DFT results

When an O atom (bonded to 1 In, 1 Ga and 1 Zn; 3.01 Å from the defect) at an O vacancy holding two H (charge 0; as two H on metals; the missing O was bonded to 2 Ga and 2 Zn; nearest metals Ga at 1.8 Å, Zn at 2.1 Å, Ga at 2.7 Å, Zn at 2.7 Å and Zn at 3.6 Å) in reduced-density amorphous InGaZnO₄ (ρ = 5.24 g cm⁻³) is calculated with r²SCAN (remark: not checked against measurements; a learned potential made the glass; includes a lasting rearrangement of the glass; with the core hole its sign may differ), the initial-state O 1s binding energy relative to the average for oxygen in the defect-free film is 0.05 eV and the change in the atom's initial-state O 1s binding energy on introducing the defect is -0.21 eV.

We ran r²SCAN on HSE06 geometries on a pair made of Mg substituting for Si and C substituting for Si in α-quartz SiO₂ (charge -1, spin 1/2, about C1 symmetry, nucleus: Si with 4 O at 1.56 to 1.65 Å, 4.66 Å from the atom with the most spin) and found that its local spin population from Voronoi analysis is 0.001 electrons.